Computed values

Formula; Case; Theory; Shortest Ag-Ag distance [Å]; Shortest Ag-Ru distance [Å]; Bader charge of the Ag solute [e]; Expansion normal to the boundary, relative to the clean one [Å]
Ag guest atoms at the symmetric (202̄1)[12̄10] tilt boundary of hcp Ru; substituting for Ru, 4.18 solute atoms per nm²; r2SCAN; 2.70; 2.72; -0.06; 0.10